Calculated properties

With PW6B95-D3(BJ)//ωB97X-D3(BJ), we obtain for the gas-phase conversion of Rh(acac) into RhH(acac)(SH) by oxidative addition of H2S (acac: acetylacetonate) (remark: the same calculation in ωB97M-V missed its lab check on activation energies; a ground state's spin is unsure) a H(TS) − ΣH(isolated starting reactants) at 298 K for step 2 of 2 on the singlet path of -113.7 kJ/mol.

With r²SCAN-D4//ωB97X-D3(BJ), we obtain for the gas-phase dissociative ionization e⁻ + Cu(nacnac)(C2H4) → Cu(C2H4)⁺ + nacnac + 2 e⁻ (nacnac: N,N'-dimethyl-2,4-pentanediiminato) (remark: not checked against measurements) a thermochemical onset at 0 K of 11.02 eV.

Calculations on SiH3N(CH3)2 adsorbed on Ni-terminated δ-Ni2Si(100) (axes b < a < c) precovered with 2.9 CH2CHCH2 per nm² (1.05 nm² cell) with optB88-vdW//rev-vdW-DF2 (remark: the same calculation in rev-vdW-DF2 missed its lab check on clean surfaces; the layer rearranges into a higher form than its reference, and a lower one may exist; it may split as it lands) yield an adsorption energy E_ads (negative = bound) of -1.32 eV.

With DFT (r2SCAN), we obtain for F at an interstitial site paired with Sb incorporated on the Si sublattice (F_i–Sb_Si) in zinc-blende Si0.5Ge0.5 (an ordered alloy, charge 0, Cs symmetry, further mode above the host's phonon bands: the only one calculated, largest on a Si with 4 Ge as neighbours) (remark: the defect has a further local mode, which wasn't calculated) a harmonic wavenumber ν̃ of 684 cm^-1.

With DFT (r2SCAN), we obtain for an O atom (bonded to 3 Ga; 3.88 Å from the defect) at an O vacancy (charge 0; the missing O was bonded to 4 Ga; nearest metals Ga at 1.2 Å, Ga at 1.7 Å, Ga at 2.2 Å, Ga at 2.5 Å and Ga at 3.5 Å) in amorphous Ga2O3 (remark: such values missed their lab check; a learned potential made the glass) a C_Q(¹⁷O) of 4.25 MHz and an asymmetry parameter of the nuclear quadrupole interaction of 0.61.

Calculations on breakdown of CHCHC already adsorbed on iridium (100) into CHC* and CH* with rev-vdW-DF2 (remark: this method missed its lab check) yield a reaction barrier measured from the adsorbed reactant of 1.01 eV.

With r²SCAN ΔSCF on r²SCAN+rVV10 geometries, we obtain for a C atom (in C6H17HfN2S; bonded to 3 H and C; one of 2 alike) of the adsorbed product of the step O-Hf(NEtMe)3* + H2S → O-Hf(NEtMe)2(SH)* + HNEtMe (earlier: Hf(NEtMe)4 binds at O-H and loses NEtMe as HNEtMe) on silanol-terminated SiO2 (α-cristobalite, (101) face) with 4.9 single ≡Si–OH sites per nm² (coverage 0.61 per nm²) (remark: its lab check passed, but had no case like this; the product may have lower forms) a binding energy Eb of the carbon 1s level with respect to the vacuum level of the surface without adsorbates (calibrated to one measured line) of 289.69 eV.

Calculations on Rh incorporated on the Hf sublattice (RhHf) in ordered Hf0.5Zr0.5O2 (space group P-1) (an ordered alloy) with hybrid DFT (HSE06) (remark: this charge state isn't settled) yield a minimum Rh–O interatomic distance in charge state -5 of 2.01 Å and a Rh off-site displacement, q = -5 of 1.54 Å.